DFT results

## Ge2Sm2Zn (P4/mbm), element: Zn
PBEsol, harmonic results
one-dimensional root mean square displacement of zinc atoms at 298 K (PBEsol): 0.139 Å